Calculated properties

## surface reaction HF(ads) → F(ads) + H(ads) on Ir(100)
harmonic transition-state theory on RPBE//rev-vdW-DF2 results
log10 of the forward rate constant in s⁻¹ at 200 °C: 4.7
log10 of the forward rate constant in s⁻¹ at 300 °C: 5.7
log10 of the forward rate constant in s⁻¹ at 400 °C: 6.4
log10 of the reverse rate constant in s⁻¹ at 300 °C, per site at unit coverages: 6.5
log10 of the reactive sticking coefficient at 300 °C: -6.8